Calculated properties

r2SCAN run on barium zincate (01-12) surface (P3121) finished: semilocal ionisation energy = 5.07 eV, semilocal electron affinity = 2.22 eV